Calculated properties

Q: What does r2SCAN meta-GGA give for Al1 Sn1 Ti6 (space group P3̄m1) (2 + 2 superlattice)?
A: The formation energy per atom is -0.31 eV/atom.

Q: What does RPA@PBEsol give for Al1 Co3 (space group Fm3̄m) (remark: doubtful: it includes the strain energy of another functional's geometry)?
A: The formation energy per atom is -0.19 eV/atom.

Q: What does RPA@r2SCAN give for Cd2 Nb1 Zn1 (space group P4/mmm) (remark: doubtful: it includes the strain energy of another functional's geometry)?
A: The formation energy per atom is 0.02 eV/atom.

Q: What does GGA-PBEsol give for Cu3 Fe1 Se4 (space group P4̄3m)?
A: The formation energy per atom is -0.20 eV/atom.

Task: estimate the GGA-PBEsol result for In1 Ni4 Y1 (space group F4̄3m).
Answer: formation energy per atom -0.41 eV/atom

Q: What does r2SCAN+rVV10+SOC give for Pb5SnSe6 (space group P4/mmm)?
A: The formation energy per atom is -0.55 eV/atom.

Task: estimate the PET-OMat-S (machine-learned potential) result for RuNiPt4 (space group Amm2).
Answer: formation energy per atom 0.04 eV/atom

Task: estimate the LAK result for Ni3Sn (space group P63/mmc) (remark: doubtful: it includes the strain energy of another functional's geometry).
Answer: formation energy per atom 0.01 eV/atom
Experiment gives it a formation enthalpy of -24.6 kcal/mol (MgCd3 type, 298 K).

Q: What does PET-MAD-S 1.6 (machine-learned potential) give for FrKAgAuTe2 (space group P3m1) (1 + 1 superlattice)?
A: The formation energy per atom is -0.74 eV/atom.

Task: estimate the DFT-LDA result for O4 Si1 Sn1 (space group Cmmm) (remark: doubtful: it includes the strain energy of another functional's geometry).
Answer: formation energy per atom -2.36 eV/atom

Task: estimate the GGA-PBEsol result for FeB-type TiSi (space group Pnma).
Answer: formation energy per atom -0.85 eV/atom
In experiments on TiSi (Pnma), the formation enthalpy is -39.2 kcal/mol, or -0.85 eV/atom (298 K).

Q: What does GGA-PBEsol give for La2ZrTiGe2 (space group P-4m2)?
A: The formation energy per atom is -0.66 eV/atom.

Q: What does RPA@r2SCAN give for TaNbWAl (space group P4mm) (1 + 1 superlattice)?
A: The formation energy per atom is -0.13 eV/atom.

Task: estimate the HSE06 hybrid DFT result for Au1 Ga1 Zr1 (space group P6₃/mmc).
Answer: formation energy per atom -0.64 eV/atom

Q: What does PET-MAD-S 1.6 (machine-learned potential) give for Zr2SiGe3 (space group Amm2)?
A: The formation energy per atom is -0.33 eV/atom.

Task: estimate the r2SCAN meta-GGA result for Au2 Fe1 Ga4 Re1 (space group P2/m) (2 + 2 superlattice) (remark: doubtful).
Answer: formation energy per atom 0.01 eV/atom

Q: What does r2SCAN meta-GGA give for Al2 As1 Bi1 H2 Rb2 (space group Pm) (1 + 1 superlattice)?
A: The formation energy per atom is -0.45 eV/atom.

Task: estimate the RPA@PBEsol result for Co1 Ru1 (space group Pmma) (remark: doubtful: it includes the strain energy of another functional's geometry).
Answer: formation energy per atom 0.15 eV/atom

Q: What does PET-OMat-S (machine-learned potential) give for Li1 Na1 Se6 Ta2 (space group Amm2) (remark: doubtful: it relaxed to a cell whose proportions differ from the given one's by over 8%)?
A: The formation energy per atom is -0.71 eV/atom.

Task: estimate the r2SCAN meta-GGA result for Au1 Cs1 S1 Se1 (space group Pmc2₁) (2 + 2 superlattice).
Answer: formation energy per atom -0.72 eV/atom

Task: estimate the PET-OMat-S (machine-learned potential) result for Co1 Fe1 Ge1 Si1 Y1 (space group Pmn2₁) (2 + 2 superlattice).
Answer: formation energy per atom -0.66 eV/atom

Q: What does r2SCAN meta-GGA give for Cu1 In1 Se2 (space group P4̄m2)?
A: The formation energy per atom is -0.56 eV/atom.
As measured, Cu1 In1 Se2 (I-42d) has a formation enthalpy of -200 kJ/mol.

Task: estimate the PET-OMat-S (machine-learned potential) result for Ga1 Ni1 Pd1 Pt1 (space group Pmmm).
Answer: formation energy per atom -0.41 eV/atom

Q: What does r2SCAN+rVV10 give for Ag1 Co6 Ir1 Nb2 Ta2 (space group R3m) (2 + 2 superlattice) (remark: doubtful: it includes the strain energy of another functional's geometry)?
A: The formation energy per atom is -0.04 eV/atom.

Task: estimate the PET-OMat-S (machine-learned potential) result for Ca1 Ga1 Pd2 Sr1 (space group P2) (2 + 2 superlattice).
Answer: formation energy per atom -0.72 eV/atom

Q: What does SevenNet-0 (machine-learned potential) give for Mn1 N1 Ni1 (space group P2₁2₁2) (2 + 2 superlattice)?
A: The formation energy per atom is -0.12 eV/atom.

Task: estimate the OFR2 result for Nb2 Pt1 V2 (space group P2/m) (1 + 1 superlattice) (remark: doubtful: it includes the strain energy of another functional's geometry).
Answer: formation energy per atom -0.19 eV/atom

Task: estimate the GGA-PBEsol result for Fe4 K1 Rb1 Se4 (space group P4/mmm) (1 + 1 superlattice).
Answer: formation energy per atom -0.48 eV/atom

Q: What does r2SCAN meta-GGA give for Ag1 Ti2 Zr2 (space group Cmme) (2 + 2 superlattice)?
A: The formation energy per atom is 0.01 eV/atom.

Task: estimate the TM result for Ca1 O2 Rh2 Sr1 (space group P4̄m2) (1 + 1 superlattice) (remark: doubtful: it includes the strain energy of another functional's geometry).
Answer: formation energy per atom -1.22 eV/atom

Task: estimate the GGA-PBEsol result for TaTiCo2Pt2Al2 (space group Pmm2) (1 + 1 superlattice).
Answer: formation energy per atom -0.56 eV/atom

Task: estimate the PET-OMAD-S (machine-learned potential) result for As2 Cd1 Hg1 P2 (space group C222) (2 + 2 superlattice).
Answer: formation energy per atom 0.00 eV/atom